Simulation summary

When TaCdS2 in P63/mmc, No. 194 is calculated with r²SCAN+rVV10, the lowest principal plasma energy is 2.90 eV, the fraction of incident solar radiation absorbed by a flat surface is 55 %, the plasmonic figure of merit −ε′/ε″ at 633 nm is 0.00, the optical reflectance for 633 nm light is 21 %, the visible light transmittance of a film 10 nm thick is 61 % and the polarization contrast in reflectance at 633 nm is 5 points.

We ran r²SCAN+rVV10 on Ti4O5 in I4/m, No. 87 and found that its lowest principal plasma energy is 3.07 eV, its fraction of incident solar radiation absorbed by a flat surface is 25 %, its plasmonic figure of merit −ε′/ε″ at 633 nm is 1.49, its optical reflectance for 633 nm light is 78 % and its polarization contrast in reflectance at 633 nm is 4 points.

When RhTi in Cmcm, No. 63 (wavelength: 633, thickness: 10) is calculated with r²SCAN, the lowest principal plasma energy is 1.30 eV, the optical reflectance for 633 nm light is 54 %, the plasmonic figure of merit −ε′/ε″ at 633 nm is 0.00, the L* is 76, the CIE a* is 4 and the b* is -2.

We ran PBEsol on PbNb2CCl2 in P-3m1 (wavelength: 633, thickness: 10) and found that its lowest principal plasma energy is 0.61 eV, its optical reflectance for 633 nm light is 51 %, its plasmonic figure of merit −ε′/ε″ at 633 nm is 0.05, its L* is 76, its CIE a* is 4 and its b* is -3.

We ran PBEsol on Al2Ni2Ca in I4/mmm, No. 139 (wavelength: 555, thickness: 10) and found that its lowest principal plasma energy is 4.97 eV, its middle principal plasma frequency normalised by the highest is 1, its optical reflectance for 555 nm light is 64 %, its plasmonic figure of merit −ε′/ε″ at 555 nm is 0.78, its L* is 84 and its CIE a* is 0.00.

When TiSc2N3 in P-3m1, No. 164 is calculated with r²SCAN, the lowest principal plasma energy is 2.97 eV, the fraction of incident solar radiation absorbed by a flat surface is 56 %, the visible light transmittance of a film 200 nm thick is 1 % and the middle principal plasma frequency normalised by the highest is 1.

We ran r²SCAN on Hg2Sr3 in P4/mbm, No. 127 and found that its lowest principal plasma energy is 2.67 eV, its fraction of incident solar radiation absorbed by a flat surface is 29 %, its plasmonic figure of merit −ε′/ε″ at 633 nm is 1.24, its optical reflectance for 633 nm light is 71 % and its visible light transmittance of a film 10 nm thick is 46 %.

When SrSbSeF in P4/nmm, No. 129 is calculated with r²SCAN, the lowest principal plasma energy is 0.07 eV, the fraction of incident solar radiation absorbed by a flat surface is 46 %, the plasmonic figure of merit −ε′/ε″ at 633 nm is 0.00, the optical reflectance for 633 nm light is 54 % and the visible light transmittance of a film 10 nm thick is 82 %.

When Y2CaTe2Se in Immm, No. 71 is calculated with r²SCAN+rVV10, the lowest principal plasma energy is 3.38 eV, the fraction of incident solar radiation absorbed by a flat surface is 56 %, the plasmonic figure of merit −ε′/ε″ at 633 nm is 0.00, the optical reflectance for 633 nm light is 24 %, the visible light transmittance of a film 200 nm thick is 3 % and the polarization contrast in reflectance at 633 nm is 35 points.

When Hf2Sc2N2S3 in R-3m, No. 166 (wavelength: 633, thickness: 10) is calculated with r²SCAN, the lowest principal plasma energy is 0.63 eV, the middle principal plasma frequency normalised by the highest is 1, the optical reflectance for 633 nm light is 29 %, the plasmonic figure of merit −ε′/ε″ at 633 nm is 0.00, the L* is 58 and the CIE a* is 0.00.

When Tc2MoZr in Fm-3m, No. 225 (wavelength: 633, thickness: 10) is calculated with PBEsol, the lowest principal plasma energy is 4.20 eV, the optical reflectance for 633 nm light is 69 %, the plasmonic figure of merit −ε′/ε″ at 633 nm is 0.10, the L* is 85, the CIE a* is 0.00 and the b* is 2.

We ran r²SCAN on MgPt in P4/mmm (wavelength: 633, thickness: 10) and found that its lowest principal plasma energy is 6.80 eV, its optical reflectance for 633 nm light is 64 %, its plasmonic figure of merit −ε′/ε″ at 633 nm is 0.55, its L* is 83, its CIE a* is 1 and its b* is 1.

We ran r²SCAN on LiGeSb in F-43m, No. 216 and found that its lowest principal plasma energy is 3.28 eV, its fraction of incident solar radiation absorbed by a flat surface is 9 % and its visible light transmittance of a film 10 nm thick is 22 %.

When Al6Au2Pd in Immm, No. 71 is calculated with r²SCAN, the lowest principal plasma energy is 7.63 eV, the fraction of incident solar radiation absorbed by a flat surface is 23 %, the plasmonic figure of merit −ε′/ε″ at 633 nm is 4.48, the optical reflectance for 633 nm light is 88 %, the visible light transmittance of a film 10 nm thick is 73 % and the polarization contrast in reflectance at 633 nm is 0 points.

We ran PBEsol on Be2BaSiP in I4mm, No. 107 (wavelength: 800, thickness: 10) and found that its lowest principal plasma energy is 0.99 eV, its middle principal plasma frequency normalised by the highest is 1, its optical reflectance for 800 nm light is 43 %, its plasmonic figure of merit −ε′/ε″ at 800 nm is 0.00, its L* is 64 and its CIE a* is 0.00.

We ran r²SCAN on FeNb4Si in P4/mcc, No. 124 (wavelength: 633, thickness: 200) and found that its lowest principal plasma energy is 1.76 eV, its middle principal plasma frequency normalised by the highest is 0.73, its optical reflectance for 633 nm light is 58 %, its plasmonic figure of merit −ε′/ε″ at 633 nm is 0.00, its L* is 81 and its CIE a* is 0.00.

We ran PBE on ZnPdZr4 in Cmmm, No. 65 (wavelength: 633, thickness: 10) and found that its lowest principal plasma energy is 2.83 eV, its optical reflectance for 633 nm light is 59 %, its plasmonic figure of merit −ε′/ε″ at 633 nm is 0.05, its L* is 83, its CIE a* is -4 and its b* is 3.

When SnPdMg in F-43m, No. 216 (wavelength: 633, thickness: 10) is calculated with PBEsol, the lowest principal plasma energy is 7.45 eV, the transparency bandwidth above the lowest plasmon energy is 0.00 eV, the optical reflectance for 633 nm light is 87 %, the plasmonic figure of merit −ε′/ε″ at 633 nm is 4.00, the L* is 88 and the CIE a* is 1.

When Cu2NaS2 in R-3m, No. 166 is calculated with r²SCAN+rVV10, the lowest principal plasma energy is 0.30 eV, the fraction of incident solar radiation absorbed by a flat surface is 55 %, the plasmonic figure of merit −ε′/ε″ at 633 nm is 0.00 and the optical reflectance for 633 nm light is 54 %.

We ran r²SCAN on molybdenum oxydibromide in C2/m, No. 12 and found that its lowest principal plasma energy is 0.57 eV, its fraction of incident solar radiation absorbed by a flat surface is 62 %, its plasmonic figure of merit −ε′/ε″ at 633 nm is 0.00, its optical reflectance for 633 nm light is 37 % and its visible light transmittance of a film 10 nm thick is 82 %.

We ran r²SCAN on Bi2Mg2Cs in I4/mmm, No. 139 (wavelength: 1550, thickness: 10) and found that its lowest principal plasma energy is 1.98 eV, its transparency bandwidth above the lowest plasmon energy is 0.00 eV, its optical reflectance for 1550 nm light is 27 %, its plasmonic figure of merit −ε′/ε″ at 1550 nm is 0.00, its L* is 60 and its CIE a* is 10.

When InHg2Mg3 in Pmma, No. 51 (wavelength: 250, thickness: 10) is calculated with PBEsol, the lowest principal plasma energy is 7.00 eV.

When YCCl in C2/m, No. 12 (wavelength: 633, thickness: 10) is calculated with r²SCAN+rVV10, the lowest principal plasma energy is 0.19 eV, the transparency bandwidth above the lowest plasmon energy is 0.02 eV, the optical reflectance for 633 nm light is 38 %, the plasmonic figure of merit −ε′/ε″ at 633 nm is 0.00, the L* is 65 and the CIE a* is 0.00.

We ran PBE on Hf2Ru3Si in P63/mmc (wavelength: 450, thickness: 10) and found that its lowest principal plasma energy is 2.17 eV, its optical reflectance for 450 nm light is 57 %, its plasmonic figure of merit −ε′/ε″ at 450 nm is 0.18, its L* is 82, its CIE a* is 0.00 and its b* is 3.

We ran PBEsol on Al2GaPd2 in P-3m1, No. 164 (wavelength: 633, thickness: 10) and found that its lowest principal plasma energy is 4.70 eV, its middle principal plasma frequency normalised by the highest is 1, its optical reflectance for 633 nm light is 58 %, its plasmonic figure of merit −ε′/ε″ at 633 nm is 0.22, its L* is 77 and its CIE a* is 2.

We ran PBEsol on TiScN2 in I41/amd, No. 141 (wavelength: 555, thickness: 200) and found that its lowest principal plasma energy is 4.77 eV, its middle principal plasma frequency normalised by the highest is 1, its optical reflectance for 555 nm light is 16 %, its plasmonic figure of merit −ε′/ε″ at 555 nm is 0.00, its L* is 49 and its CIE a* is 13.

When PtZrP in P-6m2, No. 187 (wavelength: 633, thickness: 10) is calculated with PBEsol, the lowest principal plasma energy is 3.92 eV, the middle principal plasma frequency normalised by the highest is 0.68, the optical reflectance for 633 nm light is 48 %, the plasmonic figure of merit −ε′/ε″ at 633 nm is 0.00, the L* is 74 and the CIE a* is 2.

We ran r²SCAN on Cu15Mg8Li13Sb4 in P-3m1, No. 164 and found that its lowest principal plasma energy is 0.29 eV and its middle principal plasma frequency normalised by the highest is 1.

When PdMgLi in Pnma, No. 62 (wavelength: 633, thickness: 10) is calculated with PBE, the lowest principal plasma energy is 5.31 eV, the optical reflectance for 633 nm light is 78 %, the plasmonic figure of merit −ε′/ε″ at 633 nm is 1.88, the L* is 85, the CIE a* is 5 and the b* is 9.

We ran r²SCAN on PtBaRa in R3m, No. 160 (wavelength: 633, thickness: 10) and found that its lowest principal plasma energy is 2.47 eV, its middle principal plasma frequency normalised by the highest is 1, its optical reflectance for 633 nm light is 41 %, its plasmonic figure of merit −ε′/ε″ at 633 nm is 0.22, its L* is 66 and its CIE a* is -4.

When PtBaSb in P-6m2, No. 187 is calculated with r²SCAN, the lowest principal plasma energy is 1.58 eV, the fraction of incident solar radiation absorbed by a flat surface is 52 %, the plasmonic figure of merit −ε′/ε″ at 633 nm is 0.43, the optical reflectance for 633 nm light is 53 %, the visible light transmittance of a film 10 nm thick is 56 % and the polarization contrast in reflectance at 633 nm is 40 points.

We ran PBEsol on Cd3PdCa4 in Im-3m, No. 229 (wavelength: 532, thickness: 10) and found that its lowest principal plasma energy is 5.62 eV, its middle principal plasma frequency normalised by the highest is 1, its optical reflectance for 532 nm light is 46 %, its plasmonic figure of merit −ε′/ε″ at 532 nm is 0.31, its L* is 74 and its CIE a* is 3.